Calculations on PtTiZr₂Si₄ (Pm) with PET-OMat-S (machine-learned potential) yield a Voigt–Reuss–Hill shear modulus of 52.35 GPa, a Young's modulus E in the Hill approximation of 139.8 GPa and a ν_VRH of 0.335.